Computed values

Formula, Theory, Remark, Bond cleavage energy at 0 K [eV]
gas-phase dissociation HfMe(NMe2)2 → Hf(NMe2)2 + CH3, r2SCAN-D4//ωB97X-D3(BJ), not checked against measurements, 3.18
the gas-phase dissociation BHF → BF + H, r2SCAN-D4//ωB97X-D3(BJ), not checked against measurements, 2.37